DFT results

[HSE06 hybrid DFT] manganese atom replacing tungsten in a free-standing 2H-WSe₂ monolayer (remark: such sites, shapes and spins missed their lab check): shortest Mn–Se interatomic distance at charge +1 = 2.48 Å, Q_B(Mn) at q = +1 = 0.96 e, shortest Mn–Se interatomic distance at charge 0 = 2.47 Å, Q_B(Mn) at q = 0 = 1.04 e, shortest Mn–Se interatomic distance at charge -1 = 2.46 Å, Q_B(Mn) at q = -1 = 1.06 e
[r²SCAN on HSE06 geometries] diamond cubic Si (space group Fd-3m), interstitial Ca, charge +1, spin 1/2, about C3v symmetry, nucleus: Si with 4 Si at 2.35 to 2.36 Å, 5.98 Å from the atom with the most spin, mean of 3 alike (remark: probably depends on the cell's size): integrated spin magnetization in the atom's Voronoi volume = 0.006 electrons
[scalar-relativistic r²SCAN] Na + Mg system (two neutral atoms in free space), lowest electronic state located, positive if the negative end points away from Mg: dipole moment at a separation of 0.1 Å = 0.79 D, dipole moment at a separation of 0.125 Å = -0.28 D, dipole moment at a separation of 0.15 Å = -0.38 D, dipole moment at a separation of 0.2 Å = -0.34 D, dipole moment at a separation of 0.25 Å = -0.66 D, dipole moment at a separation of 0.3 Å = -0.89 D
[r2SCAN meta-GGA] amorphous Ga₂O₃ (a-Ga₂O₃), Ga atom (with a share of the trapped electrons; neighbours O at 1.89, 1.94 and 1.95 Å; nearest metal Ga at 2.37 Å; 3.26 Å from the defect) at interstitial H (charge -1; as a hydroxyl; nearest metals Ga at 2.4 Å, Ga at 2.7 Å, Ga at 2.8 Å, Ga at 2.9 Å and Ga at 3.1 Å) (remark: a learned potential made the glass; metals trap two of the electrons, and in HSE06 such forms are almost never as stable as charge +1): additional s electron count in the atom's sphere compared with its defect-free value = 0.11
[r2SCAN meta-GGA] amorphous oxide with a metal composition of In:Ga:Zn = 4:2:3, O atom (bonded to 1 In, 1 Ga and 2 Zn at 1.87 to 2.31 Å), no defects, quench #4 (remark: such values missed their lab check; a learned potential made the glass): nuclear quadrupole coupling constant C_Q of ¹⁷O = 2.92 MHz, electric field gradient asymmetry parameter = 0.09
[r2SCAN meta-GGA] oxygen vacancy near the a-Al₂O₃/a-In₃GaZn₂O₈ interface, mixed Ga/In/Zn coordination (1/1/2), 6.8 Å inside a-In₃GaZn₂O₈ from interface 1 (remark: one site in one model; shallow levels aren't counted; includes a wider rearrangement of the stack; a lower structure may be missing): only stable charge state within the gap of amorphous In₃GaZn₂O₈ = 2 e
[LAK on r²SCAN geometries] amorphous In-Ga-Zn oxide (In:Ga:Zn = 2:1:1), In atom (bonded to 6 O at 2.05 to 2.63 Å), defect-free, quenched sample 4 (remark: such values missed their lab check, which had only other elements; a learned potential made the glass): ¹¹⁵In quadrupole coupling C_Q (eQV_zz/h) = -210 MHz
[rev-vdW-DF2//r²SCAN+rVV10] initially bare rutile TiO2(110), after replacing 2.6 O per nm² by 2 F each, reaction O(surface) + 2 HF(g) → 2 F(surface) + H2O(g), 1.15 nm² cell (remark: not checked against measurements; sensitive to the slab's thickness): coverage-averaged reaction energy, 0 → this coverage = -1.61 eV, average ΔE of reaction over the coverage range from 1.7 per nm² to the present coverage = -1.35 eV
[PBEsol ΔSCF on HSE06 geometries] HfO2 on GaAs(110), mean line of the regular Ga atoms inside the GaAs in a stack (remark: one small model of the interface): ΔE_B(Ga 2p) relative to GaCl₃(g) (solid from E_VBM of GaAs, gas from E_vac) = -9.11 eV
[DFT (PBEsol)] P21/c ZrO₂ with 12.5% Y on the cation sublattice, 3.12% compensating vacancies on the O sublattice and sequential dopant filling of adjacent (010) cation planes (indexed in the polar cell), Zr₂₈Y₄O₆₂ periodic cell, no epitaxial constraint, relaxed lattice: mean static relative permittivity at constant strain = 20.1, average ion-clamped dielectric constant ε_∞ = 5.11, lowest principal clamped static permittivity ε^S = 17.3, ε_2^S (static, ε_1^S ≤ ε_2^S ≤ ε_3^S, principal values) = 21.2, ε_max^S (static, largest principal value) = 21.9
[r2SCAN meta-GGA] polar o-ZrO₂ co-doped with cation-site Y (3.12%) and anion-site F (1.56%), stress-free, single Zr₃₁YO₆₃F special quasirandom structure, collective polarization reversal through the nonpolar tetragonal intermediate (remark: the same calculation in r2SCAN+rVV10 missed its lab check; real films switch at far lower fields): theoretical intrinsic coercivity from the steepest slope of the polarization-reversal path, forward = 10.0 MV/cm, intrinsic coercive field for backward switching, from the steepest slope of the energy path = 9.7 MV/cm
[r²SCAN+rVV10] Al–Si co-doped polar o-phase Hf₀.₅Zr₀.₅O₂ (Pca2_1) with Al on 12.5% and Si on 6.25% of cation sites, compensated by vacancies on 3.12% of O sites, fully relaxed, single Hf₁₃Zr₁₃Al₄Si₂O₆₂ SQS (remark: not checked against measurements; the polar phase is strongly distorted; uncertain, as one strain is very soft): bulk modulus (Voigt–Reuss–Hill average) = 144 GPa, Hill shear modulus, G_H = 54 GPa